Simulation summary

According to r2SCAN+rVV10 with HSE06 band edges, P on O's site in α-SnO (P4/nmm) (with the pure elements as reservoirs) (remark: an unsure finite-size correction; not converged with the cell's size; not checked against measurements) has a formation energy (E_F = E_g/2) of 5.03 eV and a ground-state defect charge for E_F − E_V = E_g/2 of -1 e.